Calculated properties

At the HSE06 level, monoclinic PuCsH$_2$F$_6$ (C2/c) shows a computed minimum vertical gap between the valence and conduction bands of 3.65 eV.

At the r²SCAN level, triclinic calcium silver fluoride (CaAgF$_5$) (P$\bar{1}$) shows a formation energy of -2.45 eV atom⁻¹.

According to r²SCAN, tetragonal cesium potassium protactinium oxide (Cs$_2$KPa$_2$O$_7$) (I4/mmm) has a saturation magnetic polarisation J$_s$ of 0.039 T and a degree of spin polarisation at the Fermi energy of -40 %.

According to r2SCAN+U, monoclinic lithium nickel manganese oxide (Li$_5$NiMn$_2$O$_8$) (C2/m) has an electron band mass of 2.70 mₑ.

At the r2SCAN+U level, CeZnB5O10 (P21/c) shows a computed minimum vertical gap between the valence and conduction bands of 1.95 eV.

At the r²SCAN level, Ba4TiRu3O12 (R-3m) shows a 5p orbital population per Ba atom (occupied states) of 5.9, a band center ε_5p − E$_{VBM}$ of occupied Ba states of -12.03 eV, a 3d orbital population per Ti atom (occupied states) of 2.0, a band center ε_3d − E$_{VBM}$ of occupied Ti states of -4.40 eV, a 4d orbital population per Ru atom (occupied states) of 5.9 and a band center ε_4d − E$_{VBM}$ of occupied Ru states of -3.78 eV.

At the r²SCAN level, hexagonal Y$_3$Sc$_2$Sn$_3$ intermetallic (P6$_3$/mcm) shows a formation energy of -0.84 eV atom⁻¹.

According to r²SCAN, cubic MnPdAuAl intermetallic (F$\bar{4}$3m) has an unscreened intraband plasma energy of 7.40 eV, a lowest plasmon excitation energy of 12.81 eV, a plasmonic quality factor −ε$_1$/ε$_2$ at 633 nm of 2.1, a solar absorptance α$_s$ (opaque) of 29 %, a daylight transmission at 10 nm thickness of 58 % and an average imaginary part of the interband relative permittivity (800–2500 nm) of 17.